theta-Al2O3 (C2/m), interstitial H, net spin 1 μB at charge 0 and 0 μB at charge -1; DD-r²SCAN (remark: one charge is never the lowest (negative U)); offset ΔQ of the potential energy curve minima for charge states 0 and -1 1.72 amu^½ Å; peak atomic displacement for the 0/-1 charge-state pair 0.38 Å